Computed values

RPBE on r2SCAN geometries predicts that Ir on W's site in amorphous W2N (mean over sites) (remark: not checked against measurements; a learned potential made the glass; some hops differ from the host atom's; some hops end in hardly any well; sites were chosen for an easy hop of the host's atom) has a vacancy-assisted diffusion activation energy measured from the W self-diffusion value (difference of migration barriers, less the binding to the vacancy) of -0.02 eV.
r2SCAN gives Ag on W's site in amorphous WSi2 (mean over sites) (remark: not checked against measurements; a learned potential made the glass; other atoms move most in some hops; some hops end in hardly any well; some hops differ from the host atom's; sites were chosen for an easy hop of the host's atom) a vacancy-assisted diffusion activation energy measured from the W self-diffusion value (difference of migration barriers, less the binding to the vacancy) of -1.98 eV.
r2SCAN predicts that Mo on W's site in amorphous Ni55W45 (mean over sites) (remark: this method missed its lab check; a learned potential made the glass; only 1 site gave a value; sites were chosen for an easy hop of the host's atom) has a vacancy-assisted diffusion activation energy measured from the W self-diffusion value (difference of migration barriers, less the binding to the vacancy) of -0.04 eV.
PBEsol on r2SCAN geometries predicts that Au_W in a-WN (averaged over sites) (remark: not checked against measurements; a learned potential made the glass; some hops differ from the host atom's; only 1 site gave a value; sites were chosen for an easy hop of the host's atom) has a vacancy-assisted diffusion activation energy measured from the W self-diffusion value (difference of migration barriers, less the binding to the vacancy) of -0.81 eV.